Formula	Space group	Theory	Remark	Result
TiTaWMo	Pm	r²SCAN	-	atomic volume 16.4 Å³/atom
MgZnAl	Imma	HSE	-	D(E) averaged from about 0.2 eV below to about 0.2 eV above EF 0.322 states/eV per atom
monoclinic WMoVS4	No. 8	r²SCAN	not the ground state	formation energy from the elements -0.91 eV per atom
monoclinic Pb2Rb2S3	No. 12	PET-MAD-S 1.6+D3(BJ) (machine-learned potential)	-	highest Γ-point phonon frequency of the simulation cell 283.3 cm-1